Simulation summary

crystal, system, method, result
"second saddle point on the aqueous ClO⁻ oxidation pathway of the Ge-Si bond of GeH(SiH3)(OH)-SiH3, a cluster model of SiGe", "3 further explicit waters, etchant at 1 mol/L, multistep oxidation; at this point: Ge-O forms, Ge-Si breaks and O-Cl breaks", B3LYP-D4/C-PCM, Ge(central)–Si(leaving) bond length 2.468 Å; imaginary frequency magnitude 285 cm-1; Ge-O distance (forming bond) 2.827 Å; angle of the bond being formed to the leaving-group bond 39 °
the first transition state in the aqueous cleavage of the Ge-Si bond of Ge(SiH3)(OH)2-SiH3 (a cluster model of SiGe) by OH⁻, "2 further explicit waters, etchant at 1 mol/L, associative path; at this point: Ge-O forms and H transfer", B3LYP-D4/C-PCM, Ge(central)–Si(leaving) bond length 2.396 Å; imaginary frequency magnitude 836 cm-1; Ge-O distance (forming bond) 2.968 Å; angle of the bond being formed to the leaving-group bond 73 °
first transition state for breaking the Ge-Si bond between Ge(OH)3 and SiH3 (SiGe cluster model) by HF2⁻ in the presence of NH4⁺ in water, "3 further explicit waters, etchant at 1 mol/L, its parts already together, associative path; at this point: Ge-F forms", B3LYP-D4/C-PCM, Ge(central)–Si(leaving) bond length 2.379 Å; imaginary frequency magnitude 37 cm-1; Ge-F distance (forming bond) 2.344 Å; angle of the bond being formed to the leaving-group bond 73 °
third transition state in the aqueous oxidation of the Ge-Si bond of Ge(SiH3)(OH)2-SiH3 (a cluster model of SiGe) by H2O2 with H3O⁺, "3 further explicit waters, etchant at 1 mol/L, its parts already together, multistep oxidation; at this point: 2 Ge-O bonds form, O-O breaks and 2 H transfers", B3LYP-D4/C-PCM, Ge(central)–Si(leaving) bond length 3.148 Å; imaginary frequency magnitude 441 cm-1; Ge-O distance (forming bond) 2.206 Å; angle of the bond being formed to the leaving-group bond 32 °
TS2 for cleavage of the Ge–Si bond of the SiGe model cluster GeH2(SiH3)-SiH3 by HF in water, "1 further explicit water, etchant at 1 mol/L, direct path with no adduct; at this point: H transfer", B3LYP-D4/C-PCM, Ge(central)–Si(leaving) bond length 4.300 Å; imaginary frequency magnitude 290 cm-1
first transition state in the aqueous oxidation of the Ge-Si bond of GeH(SiH3)2-SiH3 (a cluster model of SiGe) by H2O2 with F⁻, "3 further explicit waters, etchant at 1 mol/L, its parts already together, multistep oxidation; at this point: Si-F forms", B3LYP-D4/C-PCM, Ge(central)–Si(leaving) bond length 2.445 Å; imaginary frequency magnitude 124 cm-1
third transition state in the aqueous oxidation of the Ge-Si bond of Ge(SiH3)2(OH)-SiH3 (a cluster model of SiGe) by H2O2 with HF, "3 further explicit waters, etchant at 1 mol/L, its parts already together, multistep oxidation; at this point: Ge-O forms, O-O breaks and 3 H transfers", B3LYP-D4/C-PCM, Ge(central)–Si(leaving) bond length 4.234 Å; imaginary frequency magnitude 473 cm-1; Ge-O distance (forming bond) 2.601 Å; angle of the bond being formed to the leaving-group bond 54 °
TS2 for Ge–Si bond cleavage in Ge(SiH3)(OH)2-SiH3 (SiGe cluster model) by aqueous OH⁻, "1 further explicit water, etchant at 1 mol/L, associative path; at this point: Ge-Si breaks", B3LYP-D4/C-PCM, Ge(central)–Si(leaving) bond length 3.433 Å; imaginary frequency magnitude 66 cm-1
first TS of aqueous ClO⁻-mediated Ge-Si bond oxidation in the SiGe model cluster Ge(SiH3)3-SiH3, "3 further explicit waters, etchant at 1 mol/L, multistep oxidation; at this point: Si-O forms", B3LYP-D4/C-PCM, Ge(central)–Si(leaving) bond length 2.411 Å; imaginary frequency magnitude 52 cm-1